Calculated properties

With DFT (r2SCAN), we obtain for Ti4NiH5 (P-4m2) a density ρ of 4.75 g/cm3, an E_hull (compound itself excluded from the hull) of 23 meV/atom, an atomization energy per atom of 3.97 eV atom⁻¹ and a density of states at the Fermi level of 0.52 per eV per atom.
Calculations on Nb4W (Fmmm) with DFT (r2SCAN) yield an average volume per atom of 17.5 Å³ per atom.
Calculations on Ca3Sn2Ge3 (Cmcm) with r2SCAN+rVV10 yield a density ρ of 4.71 g/cm3, an E_hull (compound itself excluded from the hull) of 86 meV/atom, an atomization energy per atom of 3.75 eV atom⁻¹ and a density of states at the Fermi level of 0.47 per eV per atom.
Calculations on YCBr (C2/m) with DFT (PBEsol) yield an E_f of -1.13 eV atom⁻¹.
With r2SCAN+rVV10, we obtain for Tl2Se2S (Cmc21) a lowest optical phonon frequency ω_opt(Γ) of -27 cm^-1 and a highest Γ-point phonon frequency including LO–TO splitting of 345 cm^-1.
Calculations on IrAsSe (P2_13) with r2SCAN+rVV10 yield a lowest optical phonon frequency ω_opt(Γ) of 121 cm^-1 and a highest Γ-point phonon frequency including LO–TO splitting of 285 cm^-1.
With DFT (r2SCAN), we obtain for Be2TaN3 (P-3m1) an E_f of -1.07 eV atom⁻¹.
Calculations on NbVO5 (P4/n) (temperature: 600) with Boltzmann equation in PET-MAD, on a structure that the potential relaxed and DFT didn't yield an average lattice thermal conductivity at 600 K from the Boltzmann transport equation with a machine-learned potential of 2.74 W/(m K), a largest eigenvalue of the κl tensor at 600 K (MLIP + BTE) of 3.22 W/(m K), a min. principal κL (600 K, BTE, MLIP) of 1.77 W/(m K), a max/min LTC anisotropy at 600 K (MLIP-BTE) of 1.82, an orientation-averaged phonon thermal conductivity at 600 K excluding phonon-isotope scattering (BTE with MLIP force constants) of 2.74 W/(m K) and an average fractional linewidth Γ/ω at T = 600 K from the phonon BTE with an ML potential of 5.7 %.